DFT results

Q: What does r²SCAN give for an O atom (bonded to 2 Ga and 1 Zn; 3.33 Å from the defect) at interstitial H (charge -1; as H on metal; nearest metals Ga at 1.6 Å, Zn at 1.8 Å, Ga at 3.0 Å, Ga at 3.1 Å and Ga at 3.2 Å) in amorphous ternary oxide containing gallium and zinc in a mole ratio of 2 to 1 (remark: not checked against measurements; a learned potential made the glass; usually not the lowest form at this charge; includes a lasting rearrangement of the glass; without the cell's charged background, about 0.2 eV higher per unit of positive charge; with the core hole its sign may differ)?
A: The initial-state O 1s binding-energy shift (relative to its element's mean in the defect-free film) is 0.19 eV and the initial-state O 1s binding-energy shift (relative to the same atom without the defect) is 0.35 eV.

Task: estimate the r²SCAN result for an O atom (bonded to 1 Ga and 2 Zn; 2.09 Å from the defect) at interstitial H (charge -1; as a hydroxyl; nearest metals Ga at 2.3 Å, Zn at 2.4 Å, Zn at 2.6 Å, Zn at 2.7 Å and Zn at 3.0 Å) in amorphous ternary oxide containing gallium and zinc in a mole ratio of 1 to 2 (remark: not checked against measurements; a learned potential made the glass; metals trap two of the electrons, and in HSE06 such forms are almost never as stable as charge +1; includes a lasting rearrangement of the glass; without the cell's charged background, about 0.2 eV higher per unit of positive charge; with the core hole its sign may differ).
Answer: initial-state O 1s binding-energy shift (relative to its element's mean in the defect-free film) -0.36 eV and initial-state O 1s binding-energy shift (relative to the same atom without the defect) 0.32 eV